Compound & Symmetry & Method & Formation energy [eV per atom] \\
\hline
Al$_3$Pd$_2$Sc & P6/mmm & HSE06 & -0.9 \\
ordered Hf$_{1.5}$Ti$_{0.5}$Pd & P4mm & r2SCAN & -0.5 \\